First-principles data

1. Sr3SbBr3 (#221): r2SCAN meta-GGA ρ_calc 3.90 g cm⁻³, decomposition energy ΔE_d (compound minus competing phases) -6 meV per atom, cohesive energy of the solid 3.74 eV per atom
2. Mg2Ge2As3P (#5): HSE06 hybrid DFT computed bandgap 1.77 eV
3. Sc4TiN5 (#139): r2SCAN meta-GGA cell volume per atom 10.9 Å³ per atom
4. V3N2(110) (#31): r2SCAN meta-GGA work function 3.85 eV
5. TlAgTe(100) (#62): r2SCAN meta-GGA surface energy 0.24 J/m2
6. zinc-blende GeSi (F-43m): HSE06 hybrid DFT computed minimum direct band gap 2.62 eV, computed E_g (with SOC) 1.02 eV [measured: Si0.5Ge0.5 (alloy, amorphous): optical gap = 1.43 eV (film, hydrogenated a-Si,Ge:H, about 50 at.% Ge, magnetron sputtered, Tauc plot)]
7. HfZrCo4B4(103) (#123), treated as non-magnetic: r2SCAN meta-GGA work function 4.31 eV
8. Li4Fe3GaO8 (#166): r2SCAN meta-GGA maximum on-site magnetic moment 3.91 Bohr magnetons, spontaneous magnetization 0.00 T, min(E_non-FM) − E_FM -10 meV per magnetic atom
9. RuVTe3 (#11): r2SCAN+rVV10 cell volume per atom 25.3 Å³ per atom
10. Cu4MnSe4 (C2/m): r2SCAN meta-GGA (remark: the magnetic order is undecided) magnetization M 0.00 μB/atom
11. YZrFe4 (F-43m), (100) surface: r2SCAN meta-GGA work function 3.54 eV
12. BiZrO4 (#2): r2SCAN meta-GGA bulk modulus B 116 GPa
13. Ta2Te (#129): rev-vdW-DF2 ρ_calc 12.57 g cm⁻³, decomposition energy ΔE_d (compound minus competing phases) -7 meV per atom, DOS at E_F 0.81 per eV per atom
14. Nd10In3Te3(0001) (#189): r2SCAN meta-GGA surface energy 0.66 J/m2
15. SrZn2As2 (#164): r2SCAN meta-GGA bulk modulus B 62 GPa
16. PtGeSe (#29): r2SCAN meta-GGA magnetization M 0.00 μB/atom